Simulation summary

Within GLLB-SC, Ge4SSe3 (space group Pm) (uniaxially strained by +1% along [001], zero transverse strain) (remark: doubtful) is found to have a hole effective mass m_h* harmonically averaged over directions of 0.633 mₑ.